Calculated properties

Calculations on gaseous Ru(NH2)(hfac)(CO)2 (name: amidodicarbonyl(hexafluoroacetylacetonato)ruthenium) with ωB97X-D3(BJ) yield a Ru–N distance of 1.912 Å, a center-to-ligand d_min(Ru–O) of 2.081 Å, a longest Ru(center)–O(ligand) distance of 2.119 Å, a center-to-ligand d_min(Ru–C) of 1.834 Å, a longest Ru(center)–C(ligand) distance of 1.875 Å and a C–Ru–C valence angle of 90 °.